DFT results

Formula, Case, Theory, Remark, Result
Si(001)-(2×1)-H surface, "reaction H* + H* → H2(g) (recombinative desorption) at the two atoms of one dimer (Ge-H and Ge-H), lateral cell area of 2.36 nm²", transition-state theory on ωB97M-V//r²SCAN+rVV10, r2SCAN+rVV10 missed its lab check on barriers, base-10 logarithm of the barrier-crossing rate constant in s⁻¹ at 400 °C -5.3; base-10 logarithm of the barrier-crossing rate constant in s⁻¹ at 600 °C -0.9; base-10 logarithm of the barrier-crossing rate constant in s⁻¹ at 800 °C 1.8; base-10 logarithm of the barrier-crossing rate constant in s⁻¹ at 1000 °C 3.7
gas-phase reaction Hf(MeCp)(NEt2)3 → Hf(MeCp)(NEt2)2 + NEt2, -, r²SCAN-D4//PBE0-D3(BJ), not checked against measurements, bond dissociation energy at 298 K (as an enthalpy) 341.1 kJ/mol
the reaction Al(CH3CH(CH2)CH3)Cl2* → AlCl2* + CH3CH(CH2)CH3* on Al/Sc-terminated Al3Sc(111), -, harmonic transition-state theory on rev-vdW-DF2, this method missed its lab check on barriers, "log₁₀ of the forward rate constant kf (s⁻¹) at 200 °C 3.2; log₁₀ of the forward rate constant kf (s⁻¹) at 300 °C 4.9; log₁₀ of the forward rate constant kf (s⁻¹) at 400 °C 6.0; 300 °C reverse rate constant per site at unit coverages, log10(k/s⁻¹) 7.1; log10 of the reactive sticking probability at 300 °C 0.0"
gas-phase reaction SeMeCl → SeCl + Me, -, ωB97M(2)//PBE0-D3(BJ), -, bond dissociation energy at 298 K (as an enthalpy) 264.1 kJ/mol
CHCHCHC(CH)CHC adsorbed on Rh(111) with an I precoverage of 3.0 nm⁻², lateral cell area: 1.01 nm², r²SCAN+rVV10//rev-vdW-DF2, the same calculation in rev-vdW-DF2 missed its lab check on clean surfaces; the slab's lower magnetic state isn't used, ΔE_form (ref. CH4(g) and H2(g)) 8.08 eV; adsorption energy relative to that on the clean surface (positive = destabilized) 0.84 eV
clean Mo(110), "MoO2Cl2 adsorbed on a full inhibitor layer of hexamethyldisilazane (bound by SiMe3(NHSiMe3) → SiC3H10N* + SiC3H9*; 1.3 per nm²), slab cell with a surface area of 1.54 nm²", transition-state theory on rev-vdW-DF2//r²SCAN+rVV10, "not checked against measurements; the adsorbed precursor is ionized, so this holds only at about one per cell; with estimated vibrations", log10 of the rate coefficient for molecular desorption in s⁻¹ at 250 °C 12.8
"calcium- and silicon-codoped wurtzite AlN, with 25% and 25% of cation sites occupied, respectively", "0 GPa, Al24Ca12Si12N48 quasirandom supercell, single configuration", r²SCAN+rVV10, -, volumetric mass density 3.210 g cm⁻³; effective polar phonon frequency (⊥ c) 524 cm⁻¹; effective polar phonon frequency parallel to c 468 cm⁻¹
gas-phase ion-pair formation e⁻ + MoCl2(NCMe)2 → MoCl(NCMe)2⁺ + Cl⁻ + e⁻, NCMe: acetonitrile, B2GP-PLYP-D3(BJ)//ωB97X-D3(BJ), not checked against measurements, minimum energy thermochemically required for the reaction at 0 K 6.15 eV